crystal; space group; theory; average of the 8 shortest interatomic distances from the Cs site [Å]
monoclinic CsH₃Cu₂S₂O₁₀; C2/m, No. 12; r²SCAN; 3.164